- dried amorphous SiO2, with strained, exposed Si and 1.4 free OH per nm², C atom (bonded to 3 C and Hf; one of 2 alike) of intact adsorbed Hf(MeCp)2Me(OMe), coverage 0.69 per nm²: r2SCAN ΔSCF on r2SCAN+rVV10 geometries (remark: not checked against measurements; one small patch, and a learned potential made the glass; the surface is metastable, as it has a lower form) core-level C 1s binding-energy shift (relative to C bonded to 3 C and Hf in gaseous Hf(MeCp)2Me(OMe)) -0.23 eV, initial-state part of the C 1s shift (relative to C bonded to 3 C and Hf in gaseous Hf(MeCp)2Me(OMe)) 0.53 eV, final-state (screening) part of the C 1s shift (relative to C bonded to 3 C and Hf in gaseous Hf(MeCp)2Me(OMe)) -0.76 eV
- Si(100)-(2×1) with two F atoms per dimer, one at each end, C atom (in C2H6In; bonded to 3 H and In; one of 2 alike) of reacted InMe3 (split into C2H6FIn (with F from the slab, with no bond to the surface) and CH3 (on Si)), adsorption density 0.85 nm⁻²: HSE06 ΔSCF on r2SCAN+rVV10 geometries (remark: not checked against measurements; other products may be lower) C 1s CLS (ref.: C bonded to 3 H and In in InMe3 gas) 0.44 eV
- Ru(0001)-(2×2) with 0.25 ML of O in hcp sites, C atom (bonded to 3 H and Al; one of 2 alike) of intact adsorbed AlHMe2, adsorption density 0.99 nm⁻²: r2SCAN ΔSCF on r2SCAN+rVV10 geometries (remark: not checked against measurements; partly dissociated, with a bond stretched by over 18%; at best metastable, as a reacted form is lower) core-level C 1s binding-energy shift (relative to C bonded to 3 H and Al in gaseous AlHMe2, after adding the adsorbate-free surface's work function) -1.85 eV, initial-state part of the C 1s shift (relative to C bonded to 3 H and Al in gaseous AlHMe2, after adding the adsorbate-free surface's work function) 0.15 eV, final-state (screening) part of the C 1s shift (relative to C bonded to 3 H and Al in gaseous AlHMe2, after adding the adsorbate-free surface's work function) -2.00 eV
- clean (0001)-oriented α-Al2O3 surface, C atom (in C2H5; bonded to 2 H and C, and to Al of the surface) of reacted GaEt3 (split into C4H10Ga (on Al and O) and C2H5 (on Al)), adsorption density 0.73 nm⁻²: r2SCAN ΔSCF on r2SCAN+rVV10 geometries (remark: not checked against measurements; other products may be lower) core-level C 1s binding-energy shift (relative to C bonded to 2 H, C and Ga in gaseous GaEt3) -1.42 eV, initial-state part of the C 1s shift (relative to C bonded to 2 H, C and Ga in gaseous GaEt3) -0.75 eV, final-state (screening) part of the C 1s shift (relative to C bonded to 2 H, C and Ga in gaseous GaEt3) -0.67 eV
- fluorinated monoclinic HfO2(-111) with a surface F density of 18.3 × 10¹⁴ cm⁻², C atom (bonded to O and 2 C; one of 2 alike) of intact adsorbed acetylacetone (enol), adsorption density 0.76 nm⁻²: HSE06 ΔSCF on r2SCAN+rVV10 geometries (remark: not checked against measurements; the surface is metastable, as it has a lower form; a bond of the surface opens) ΔEb(C 1s) relative to the C site in an isolated Hacac molecule bonded to O and 2 C (non-H neighbors at 1.25, 1.43 and 1.50 Å) 2.02 eV
- uncovered (110) face of molybdenum, C atom (bonded to H, N and C, and to Mo of the surface; one of 2 alike) of intact adsorbed imidazole, adsorption density 0.89 nm⁻²: PBEsol ΔSCF on r2SCAN+rVV10 geometries (remark: not checked against measurements) core-level C 1s binding-energy shift (relative to C bonded to H, C and N in gaseous imidazole, 1.37 and 1.37 Å from its heavy neighbours, after adding the adsorbate-free surface's work function) -1.37 eV
- (0001) surface of β-Si3N4 with NH2 and NH coverages of 6.0 and 6.0 nm⁻², C atom (bonded to H, 2 C and Mg; one of 7 alike) of intact adsorbed MgCp2, adsorption density 0.67 nm⁻²: HSE06 ΔSCF on r2SCAN+rVV10 geometries (remark: not checked against measurements; partly dissociated, with a bond stretched by over 18%) C 1s binding energy shift relative to C bonded to H, 2 C and Mg in gas-phase MgCp2 -1.99 eV
- bare RuAl(110), C atom (bonded to 3 H and C; C-C 1.53 Å; one of 2 alike) of intact adsorbed GaEt3, coverage 1.00 per nm²: PBEsol ΔSCF on r2SCAN+rVV10 geometries (remark: not checked against measurements; partly dissociated, with a bond stretched by over 18%; at best metastable, as a reacted form is lower) C 1s core-electron binding energy shift (ΔCEBE) from C bonded to 3 H and C in an isolated GaEt3 molecule, with the adsorbate-free slab's work function added -0.99 eV